Simulation summary

| formula | symmetry | theory | formation energy from the elements [eV per atom] |
|---|---|---|---|
| Mg₃CaO₄ | Cmmm | vdW-DF-cx | -2.93 |